Simulation summary

Rh8Li3ZnGe4 in I4/mmm by MACE-MPA-0 (machine-learned potential) -> Hill-averaged shear modulus G$_{H}$ 65.50 GPa, Young's modulus E in the Hill approximation 169.5 GPa, elastic tensor component C$_{11}$ 226.7 GPa, elastic tensor component C$_{12}$ 118.2 GPa, elastic tensor component C$_{13}$ 85.14 GPa, elastic tensor component C$_{33}$ 209.9 GPa
monoclinic Ta$_{4}$Te$_{7}$S in Pm, (001)-plane biaxial strain: +3% by r2SCAN+D3(BJ) -> cell volume per atom 27.0 Å³/atom
tetragonal UPdSb$_{2}$ in P4/nmm by r²SCAN -> heat of formation -0.59 eV per atom
Mg4HgTe5 in R-3m, at 4 GPa by r²SCAN -> cell volume per atom 25.1 Å³/atom
tetragonal strontium metatantalate in P4/mmm, (001)-plane biaxial strain: +2% by HSE06+BSE -> median optical transition energy 6.285 eV
tetragonal HfTi$_{5}$Sn$_{4}$ in P4/m by r²SCAN -> cell volume per atom 19.8 Å³/atom
rhombohedral Ni$_{2}$RhAl$_{4}$ in R$\bar{3}$m, lattice parameters set to Ir$_{2}$RhAl$_{4}$ values by r²SCAN -> calculated band gap 0.00 eV
monoclinic Bi$_{4}$Te$_{4}$SeS in P2/m, -2.25% [010] uniaxial strain by HSE06+D3 -> calculated lowest direct bandgap 0.787 eV, E$_{strain}$ 3.354 meV atom⁻¹, σ (uniaxial, tension positive) -1.483 GPa